DFT results

Q: What does RPBE//r2SCAN+rVV10 give for the etch step *OH + *OH → *O + H2O(g) (H2O forming from OH and a neighbouring OH; once the site has reacted with 2 HBr) on bare bixbyite Y2O3(111) (1.94 nm² cell) (remark: not checked against measurements; a better way to the gas may need less; the initial surface may have a lower form; the saddle may be that of another motion)?
A: The ΔE_overall (maximum of later-state minus earlier-state energy, incl. desorption) is 2.72 eV.

Q: What does HSE06-D3(BJ)//r2SCAN+rVV10 give for the reaction O-AlMeCl* + OH → O-AlCl(CH2)* + H2O (hydrogen abstraction by a radical; following O-H* + AlMe2Cl → O-AlMeCl* + CH4; the grafted Al is bonded to one O and one OH of the surface) on (101) face of α-cristobalite (SiO2) bearing 4.9 single silanols (≡Si–OH) per square nanometre (slab area 1.63 nm² per cell) (remark: not checked against measurements; no saddle was found)?
A: The effective activation barrier E_eff (maximum height of any state above any preceding state, desorption included) is 0.37 eV.

Task: estimate the BEEF-vdW on rescaled rev-vdW-DF2 geometries result for C penetration into RuAl(110) (Al/Ru termination) (starting at the energetically preferred surface site and ending at the preferred site in the first 2.15 Å below the surface, 1.3 C atoms/nm²) (remark: not checked against measurements).
Answer: overall activation energy (no ZPE) 1.28 eV

Task: estimate the RPBE//r2SCAN+rVV10 result for the reaction O-H* + O-Ti(OH)3* → (O)2Ti(OH)2* + H2O (condensation; following O-H* + TiCl4 → O-TiCl3* + HCl and then O-TiCl3* + H2O → O-TiCl2(OH)* + HCl and then O-TiCl2(OH)* + H2O → O-TiCl(OH)2* + HCl and then O-TiCl(OH)2* + H2O → O-Ti(OH)3* + HCl; the grafted Ti is bonded to two O of the surface) on hydroxylated anatase TiO2(001) surface with a terminal OH density of 4.7 nm⁻² (periodic surface cell, 1.28 nm²) (remark: not checked against measurements; the path ends above the lowest product, and the step's own rise may be far lower).
Answer: ΔE‡_overall, largest rise from any state to a subsequent one, desorption step included 1.45 eV

Q: What does r2SCAN+rVV10 on rescaled rev-vdW-DF2 geometries give for Cl penetration into NiSi(111) (Ni/Si termination) (axes b < a < c, 1.3 Cl atoms/nm², from its most stable site on the surface to that 2.15 to 4.3 Å deep) (remark: not checked against measurements; a whole plane shifted sideways, so it may depend on the slab's size; the saddle leads to a state with a displaced host atom)?
A: The overall activation energy (no ZPE) is 7.42 eV.

Q: What does r2SCAN+rVV10 on rescaled rev-vdW-DF2 geometries give for inward diffusion of P at the TiN(100) surface (P coverage 1.4 nm⁻², inward, lowest-energy surface site → lowest-energy site at 2.15–4.3 Å depth) (remark: not checked against measurements; the saddle leads to a state with a displaced host atom)?
A: The overall activation energy (no ZPE) is 9.75 eV.

Q: What does HSE06-D3(BJ)//r2SCAN+rVV10 give for the ligand transfer F* + TiCl4 → Cl* + TiFCl3, which hands Cl to a top Cd atom (originally bonded to 7 F) on CdF2(111) (1.50 nm² cell) (remark: r2SCAN+rVV10 missed its lab check on barriers; a higher saddle may lie on the way; a more strongly bound state lies off this path)?
A: The max_(i<j) (Ej − Ei) along the reaction path, including desorption is 1.21 eV.

Q: What does ωB97M-V//r2SCAN+rVV10 give for the ligand transfer F* + Al(CH3)3 → CH3* + AlF(CH3)2, which hands CH3 to a top Al atom (originally bonded to 5 F) on α-AlF3(11-20) (1.39 nm² cell) (remark: r2SCAN+rVV10 missed its lab check on barriers; a higher saddle may lie on the way; a more strongly bound state lies off this path)?
A: The max_(i<j) (Ej − Ei) along the reaction path, including desorption is 1.81 eV.

Q: What does BEEF-vdW on rescaled rev-vdW-DF2 geometries give for outward diffusion of B at the Ru(10-10) surface (1.4 B atoms/nm², from its most stable site up to 2.15 Å deep to that on the surface) (remark: not checked against measurements; a host atom moved far off its site)?
A: The overall activation energy (no ZPE) is 0.84 eV.

Task: estimate the BEEF-vdW on rescaled rev-vdW-DF2 geometries result for H penetration into TiSi(210) (Si/Ti termination) (axes b < c < a, 1.0 H atoms/nm², from its most stable site on the surface to that up to 2.15 Å deep) (remark: not checked against measurements).
Answer: overall activation energy (no ZPE) 0.53 eV

Task: estimate the r2SCAN+rVV10 on rescaled rev-vdW-DF2 geometries result for N migration toward the Al/Ni-terminated (110) face of NiAl from just beneath it (weakest-bound of 4 N adatoms per supercell (5.7 atoms/nm²), from its preferred site 2.15 to 4.3 Å below the surface to its preferred subsurface site in the top 2.15 Å, others still adsorbed) (remark: not checked against measurements).
Answer: overall activation energy (no ZPE) 0.07 eV

Task: estimate the r2SCAN+rVV10 on rescaled rev-vdW-DF2 geometries result for out-diffusion of fluorine at the (111) face of palladium (the most weakly bound atom of an adsorbed layer of 5.0 F atoms/nm² (3 per cell), with the others left on the surface, from its most stable site 2.15 to 4.3 Å deep to that on the surface) (remark: not checked against measurements; a host atom moved far off its site; the saddle leads to a state with a displaced host atom).
Answer: overall activation energy (no ZPE) 0.81 eV

Task: estimate the rev-vdW-DF2 result for inward diffusion of F at the Si-terminated ZrSi2(021) surface (axes c < a < b, the most weakly bound atom of an adsorbed layer of 4.9 F atoms/nm² (3 per cell), with the others left on the surface, from its most stable site on the surface to that up to 2.58 Å deep) (remark: not checked against measurements; the saddle leads to a state with another adatom moved).
Answer: overall activation energy (no ZPE) 3.49 eV, zero-point energy (ZPE) contribution to the activation barrier 0 eV and frequency factor at 300 °C 1.3e+12 s⁻¹

Q: What does rev-vdW-DF2//r2SCAN+rVV10 give for the reaction Si-H* + NiCp2 → Si-Ni(C5H5)* + CpH (ligand exchange on a hydrogen-ended surface) on H-passivated Si(100)-(2×1), each dimer atom bonded to one H (periodic surface cell, 1.18 nm²) (remark: not checked against measurements; a spin crossing wasn't calculated; includes a rearrangement after desorption; its electronic state is in doubt)?
A: The ΔE‡_overall, largest rise from any state to a subsequent one, desorption step included is 0.72 eV.

Q: What does r2SCAN+rVV10 on rescaled rev-vdW-DF2 geometries give for out-diffusion of hydrogen at the (100) face of molybdenum (hydrogen at 1.3 atoms per nm², moving from its lowest energy minimum at depths of 2.15 to 4.3 Å to its lowest at depths up to 2.15 Å) (remark: the same calculation in rev-vdW-DF2 missed its lab check)?
A: The overall activation energy (no ZPE) is 0.40 eV.

Q: What does rev-vdW-DF2//r2SCAN+rVV10 give for the ligand transfer F* + Zn(C2H5)2 → C2H5* + ZnF(C2H5), which hands C2H5 to a top Li atom (originally bonded to 5 F) on (100)-oriented LiF surface (1.18 nm^2 surface supercell) (remark: r2SCAN+rVV10 missed its lab check on barriers; a higher saddle may lie on the way; no saddle was found)?
A: The max_(i<j) (Ej − Ei) along the reaction path, including desorption is 2.85 eV.

Task: estimate the r2SCAN+rVV10 on rescaled rev-vdW-DF2 geometries result for inward hopping of F at the Rh (110) facet (starting at the energetically preferred surface site and ending at the preferred site in the first 2.15 Å below the surface, 1.6 F atoms/nm²) (remark: not checked against measurements; the saddle leads to a state with a displaced host atom).
Answer: overall activation energy (no ZPE) 4.69 eV

Task: estimate the r2SCAN+rVV10 result for the ligand transfer F* + CH3COOH → CH3COO* + HF, which hands CH3COO to a top Zr atom (originally bonded to 6 F) on (100) face of β-ZrF4 (1.54 nm^2 surface supercell) (remark: this method missed its lab check on barriers; a lower path may exist; the product has a lower form).
Answer: max_(i<j) (Ej − Ei) along the reaction path, including desorption 1.94 eV

Q: What does HSE06-D3(BJ)//r2SCAN+rVV10 give for the reaction SiH3* + H* → SiH4(g) (recombinative desorption) at an adatom and the nearest rest atom (N-SiH3 and In-H) on InN(0001)-(2×2) with N_ad atoms on an otherwise H-covered surface (periodic surface cell, 1.30 nm²) (remark: r2SCAN+rVV10 missed its lab check on barriers; a structure isn't fully relaxed; the reference surface relaxed to a lower form)?
A: The ΔE‡_overall, largest rise from any state to a subsequent one, desorption step included is 3.48 eV.

Task: estimate the RPBE on rescaled rev-vdW-DF2 geometries result for inward diffusion of N at the Al-terminated γ-TiAl(110) surface (indices of the four-atom cell, 1.5 N atoms/nm², from its most stable site on the surface to that up to 2.15 Å deep) (remark: not checked against measurements).
Answer: overall activation energy (no ZPE) 1.63 eV

Q: What does rev-vdW-DF2//r2SCAN+rVV10 give for the etch step *WCl2 + *Cl → WCl3(g) (the W is an adatom, and takes Cl from the terrace) on W(110) with 0.9 Cl per nm² on its terrace (1.13 nm² cell) (remark: not checked against measurements; a higher saddle may lie on the way; the open-shell product is less sure)?
A: The max_(i<j) (Ej − Ei) along the reaction path, including desorption is 6.65 eV.

Task: estimate the RPBE//r2SCAN+rVV10 result for the ligand transfer F* + Al(C2H5)3 → C2H5* + AlF(C2H5)2, which hands C2H5 to a top Hf atom (originally bonded to 5 F and 1 O) on a-HfO2 with 6.7 F/nm² (1.19 nm^2 surface supercell) (remark: r2SCAN+rVV10 missed its lab check on barriers; a higher saddle may lie on the way; a lower path may exist; a more strongly bound state lies off this path; one patch of a glass that a learned potential made; the barrier may be largely the molecule's release from another site; the surface is metastable, as it has a lower form).
Answer: max_(i<j) (Ej − Ei) along the reaction path, including desorption 1.05 eV

Q: What does HSE06-D3(BJ)//r2SCAN+rVV10 give for the etch step (*Ge)SiH2(OH) + H(g) → *Ge• + SiH3(OH)(g) (H• breaking the last Si-Ge back bond, from the Si side) on H-terminated Ge(111) with one H per top-layer Ge atom (1.25 nm^2 surface supercell) (remark: this method missed its lab check on barriers; no saddle was found; semilocal DFT tends to lower or remove radicals' barriers)?
A: The max_(i<j) (Ej − Ei) along the reaction path, including desorption is 0.35 eV.

Task: estimate the r2SCAN+rVV10 result for the reaction O-Ga(NMe2)2* + H2O → O-Ga(NMe2)(OH)* + HNMe2 (co-reactant's ligand exchange; following O-H* + Ga(NMe2)3 → O-Ga(NMe2)2* + HNMe2; the grafted Ga is bonded to one O and one OH of the surface) on hydroxylated β-Ga2O3(010) with 5.8 terminal and 5.8 bridging OH/nm² (periodic surface cell, 1.37 nm²) (remark: this method missed its lab check on barriers; a higher saddle may lie on the way; other bonds change too; the path ends above the lowest product, and the step's own rise may be far lower; the saddle covers only a later part of the step).
Answer: ΔE‡_overall, largest rise from any state to a subsequent one, desorption step included 0.97 eV